Simulation summary

| Compound | Case | Functional | Remark | Harmonic vibrational frequency (intensity-weighted average) [cm-1] |
|---|---|---|---|---|
| Si(100)-(2×1), with one H on each dimer atom | band of the antisymmetric C-H stretch of CH3 bonded to Si (6 modes per cell) at the reacting site after the step Si-H* + SiMe3(NMe2) → Si-SiMe3* + HNMe2, 1.2 nm² cell | rev-vdW-DF2 | the product may have lower forms | 3008 |